Calculated properties

Ca4In5Sn2 (No. 10) | DFT-r2SCAN | interband contribution to ε2 at 0.5 eV: 91 | interband contribution to ε2 at 0.75 eV: 44 | interband contribution to ε2 at 1 eV: 37 | interband contribution to ε2 at 1.25 eV: 30 | interband contribution to ε2 at 1.5 eV: 25 | interband contribution to ε2 at 2 eV: 16
La2Rh2Sn3 (No. 12) | DFT-r2SCAN | principal component of the electric field gradient at the lanthanum site: -10.2 ×10²¹ V/m² | ηQ(La): 0.97 | size of the La NMR quadrupolar coupling CQ: 50.8 MHz | position of the highest-frequency peak in the lanthanum NQR spectrum: 9.78 MHz | principal component of the electric field gradient at the rhodium site: -4.28 ×10²¹ V/m² | ηQ(Rh): 0.66
Na3AuS2 (No. 167) | DFT-r2SCAN | electron DOS mass mde: 1.1 m_e | conduction-band effective DOS at 300 K: 2.9e+19 cm⁻³ | splitting between the lowest and second-lowest conduction bands: 0.55 eV | mh*: 1.6 m_e | effective hole mass for density of states calculations: 3.9 m_e | valence-band effective DOS at 300 K: 1.9e+20 cm⁻³
Cs2CuNbTe4 (No. 70) | r2SCAN+rVV10 | nearest-neighbour bond length d(Cu–Te): 2.61 angstrom | nearest-neighbour bond length d(Nb–Te): 2.62 angstrom | nearest-neighbour bond length d(Cs–Te): 3.84 angstrom